Calculated properties

formula	symmetry	theory	ΔH_f [eV atom⁻¹]
Ba21F12OS8Se6	P-31m	r²SCAN	-3.06
CoK2O9Si3	P63/m	r2SCAN+U	-2.46
RbHf4Zr2TiN8	R-3m	r²SCAN	-1.76
La2NpO6	Fddd	r²SCAN	-3.49
Ge2Li4N6Sr3	Cm	r²SCAN	-0.70
Mg3O10W2	P42/mnm	r2SCAN+U	-2.31
Ag2RaS4Sn	P3121	r²SCAN	-0.91
GePt3Sm	P4/nmm	r²SCAN	-0.97